Simulation summary

H_i in a-InGaZnO4 (quench rate 3 K/ps), average over sites by r²SCAN + transition-state theory (remark: a learned potential made the glass; not checked against measurements; in r2SCAN it would probably ionise first at some sites) => log10 of the hop rate (s⁻¹) for the lowest-barrier H jump between metal atoms, charge state -1, 100 °C 3.8, log10 of the hop rate (s⁻¹) for the lowest-barrier H jump between metal atoms, charge state -1, 250 °C 6.5, log10 of the hop rate (s⁻¹) for the lowest-barrier H jump between metal atoms, charge state -1, 400 °C 7.9
an O vacancy holding one H in amorphous In-Ga-Zn oxide (In:Ga:Zn = 3:2:1), mean over sites by DD-PBE0 + transition-state theory with r²SCAN prefactors (remark: a learned potential made the glass; not checked against measurements; in r2SCAN it would probably ionise first at some sites) => log10 of the hop rate (s⁻¹) for the lowest-barrier H jump between metal atoms, charge state +1, 100 °C -8.3, log10 of the hop rate (s⁻¹) for the lowest-barrier H jump between metal atoms, charge state +1, 250 °C -2.1, log10 of the hop rate (s⁻¹) for the lowest-barrier H jump between metal atoms, charge state +1, 400 °C 0.9
H at an interstitial site in amorphous In-Ga-Zn oxide (In:Ga:Zn = 2:1:3 at. ratio), average over sites by r²SCAN + transition-state theory (remark: a learned potential made the glass; not checked against measurements; in r2SCAN it would probably ionise first at some sites) => log10 of the hop rate (s⁻¹) for the lowest-barrier H jump between metal atoms, charge state -1, 100 °C 3.5, log10 of the hop rate (s⁻¹) for the lowest-barrier H jump between metal atoms, charge state -1, 250 °C 6.3, log10 of the hop rate (s⁻¹) for the lowest-barrier H jump between metal atoms, charge state -1, 400 °C 7.9
interstitial H in amorphous In-Ga-Zn oxide (In:Ga:Zn = 2:2:1), mean over sites by HSE06 + transition-state theory with r²SCAN prefactors (remark: a learned potential made the glass; not checked against measurements; in r2SCAN it would probably ionise first at some sites) => log10 of the hop rate (s⁻¹) for the lowest-barrier H jump between metal atoms, charge state -1, 100 °C 4.4, log10 of the hop rate (s⁻¹) for the lowest-barrier H jump between metal atoms, charge state -1, 250 °C 6.9, log10 of the hop rate (s⁻¹) for the lowest-barrier H jump between metal atoms, charge state -1, 400 °C 8.2
interstitial H2 in amorphous In-Ga-O (In:Ga = 2:1), averaged over sites bordering voids by HSE06 + transition-state theory with r²SCAN prefactors (remark: a learned potential made the glass; not checked against measurements) => log10 of the per-second rate of H2 relocation over the lowest barrier, 0 charge state, 100 °C -4.1, log10 of the per-second rate of H2 relocation over the lowest barrier, 0 charge state, 250 °C 0.6, log10 of the per-second rate of H2 relocation over the lowest barrier, 0 charge state, 400 °C 3.2
V_O filled by two H in amorphous In-Ga-Zn-O, In:Ga:Zn = 1:2:1, average over sites by DD-PBE0 + transition-state theory with r²SCAN prefactors (remark: a learned potential made the glass; not checked against measurements) => log10 rate constant (s⁻¹) for the lowest-barrier conversion of two metal-bound H into one metal-bound H and a hydroxyl, q = 0, T = 100 °C -2.2, log10 rate constant (s⁻¹) for the lowest-barrier conversion of two metal-bound H into one metal-bound H and a hydroxyl, q = 0, T = 250 °C 2.1, log10 rate constant (s⁻¹) for the lowest-barrier conversion of two metal-bound H into one metal-bound H and a hydroxyl, q = 0, T = 400 °C 4.5
an O vacancy in amorphous In-Zn oxide (In:Zn = 1:1), mean over sites by DD-PBE0 + transition-state theory with r²SCAN prefactors (remark: a learned potential made the glass; not checked against measurements; only 8 of 28 sites gave a value; in r2SCAN it would probably ionise first at most sites; a larger cell would probably lower r2SCAN's barrier at most sites) => common logarithm of the vacancy jump frequency in s⁻¹ over the lowest barrier, charge state 0, at 100 °C -12.9, common logarithm of the vacancy jump frequency in s⁻¹ over the lowest barrier, charge state 0, at 250 °C -5.4, common logarithm of the vacancy jump frequency in s⁻¹ over the lowest barrier, charge state 0, at 400 °C -1.2
H_i in a-Ga-Zn-O (Ga:Zn = 1:5), average over sites by DD-PBE0 + transition-state theory with r²SCAN prefactors (remark: a learned potential made the glass; not checked against measurements; a larger cell would probably lower r2SCAN's barrier at most sites) => common logarithm of the jump frequency in s⁻¹, lowest-barrier step from H on a metal to a hydroxyl group, charge -1, 100 °C -0.7, common logarithm of the jump frequency in s⁻¹, lowest-barrier step from H on a metal to a hydroxyl group, charge -1, 250 °C 3.2, common logarithm of the jump frequency in s⁻¹, lowest-barrier step from H on a metal to a hydroxyl group, charge -1, 400 °C 5.5
doubly H-occupied O vacancy in amorphous Ga2O3, average over sites by DD-PBE0 + transition-state theory with r²SCAN prefactors (remark: a learned potential made the glass; not checked against measurements) => log10 rate constant (s⁻¹) for the lowest-barrier conversion of two metal-bound H into one metal-bound H and a hydroxyl, q = 0, T = 100 °C -5.0, log10 rate constant (s⁻¹) for the lowest-barrier conversion of two metal-bound H into one metal-bound H and a hydroxyl, q = 0, T = 250 °C 0.2, log10 rate constant (s⁻¹) for the lowest-barrier conversion of two metal-bound H into one metal-bound H and a hydroxyl, q = 0, T = 400 °C 3.2
H_i in a-Ga-Zn-O (Ga:Zn = 2:1), average over sites by HSE06 (relaxed in HSE06) + transition-state theory with r²SCAN prefactors (remark: a learned potential made the glass; not checked against measurements) => common logarithm of the jump frequency in s⁻¹, lowest-barrier step from H on a metal to a hydroxyl group, charge -1, 100 °C -7.2, common logarithm of the jump frequency in s⁻¹, lowest-barrier step from H on a metal to a hydroxyl group, charge -1, 250 °C -1.4, common logarithm of the jump frequency in s⁻¹, lowest-barrier step from H on a metal to a hydroxyl group, charge -1, 400 °C 1.9